DFT results

r2SCAN+D4 run on 3R β-CuCNS finished: lowest optical phonon frequency at Γ (imaginary shown as negative) = 120.2 cm-1, direction-averaged optical dielectric constant = 4.663, isotropically averaged refractive index n(λ → ∞) = 2.159, birefringence (ne − no) = 0.568
PET-MAD-S 1.6+D3(BJ) (machine-learned potential) run on Hg₃Cd₂BeTe₆ (space group P3m1) finished: lowest optical phonon frequency at Γ (imaginary shown as negative) = 11.33 cm-1, direction-averaged lattice contribution to the thermal conductivity at 300 K = 0.905 W m⁻¹ K⁻¹, phonon thermal conductivity κph in the plane normal to c at 300 K = 0.926 W m⁻¹ K⁻¹, lattice thermal conductivity in the c direction at 300 K = 0.862 W m⁻¹ K⁻¹, average κL at 300 K (isotopically pure) = 0.909 W m⁻¹ K⁻¹
optB88-vdW run on SiS2 (space group Pnnm) finished: lowest optical phonon frequency at Γ (imaginary shown as negative) = -212.2 cm-1
SevenNet-0 (machine-learned potential) run on Ca₄Ba₃O₇ (space group Immm) finished: lowest optical phonon frequency at Γ (imaginary shown as negative) = -127.5 cm-1